DFT results

Compound & Symmetry & System & Method & Displacement Δz from the ideal bulk site along the outward normal of the vicinal surface [Å] & Average bond length change relative to bulk [%] & ε$_{d}$ − E$_{F}$ (occupied states only) [eV] \\
\hline
Ti & P6$_{3}$/mmc, No. 194 & close-packed steps (A and B in turn) on the (0001) surface, stepped (0 1 $\bar{1}$ 11) surface, unreconstructed, one-layer-high steps alternating between two types, terraces 13.8 Å wide, Ti coordinated 11-fold within 3.41 Å & PBEsol & -0.17 & -2.2 & -1.25 \\